Simulation summary

PET-MAD-S 1.6 (machine-learned potential) gives hexagonal ZrO [P-62m] (under uniaxial strain of +0.8% in the [1-100] direction) a lowest Γ-point phonon frequency excluding acoustic modes (imaginary reported as negative) of 197.4 1/cm.
SOGGA gives YHfInGa [F-43m] a cell volume per atom of 21.3 Å³/atom.
r2SCAN meta-GGA gives Na2CdF6 [Fm-3m] a lowest Γ-point phonon frequency excluding acoustic modes (imaginary reported as negative) of -119.2 1/cm.
WC gives Sc3PdGa5 [P-62m] an electronic density of states near the Fermi level (within about 0.2 eV) of 0.276 states/eV per atom.
DFT (PBEsol) gives Ac2SeSBr2 [P-4m2] a lowest Γ-point phonon frequency excluding acoustic modes (imaginary reported as negative) of 54.06 1/cm, an average high-frequency dielectric constant of 5.215, an orientationally averaged refractive index in the long-wavelength limit of 2.284 and a signed birefringence (n_ε − n_ω) of -0.112.
DFT (PBEsol) gives PbN3Cl [P21/m] a formation enthalpy of -0.13 eV atom⁻¹.
SOGGA11 predicts that monoclinic InVO4 [C2/m] has a formation enthalpy of -1.79 eV atom⁻¹.
HSE06 hybrid DFT gives Sc2VPd3 [P2/m] a calculated electronic band gap of 0.00 eV.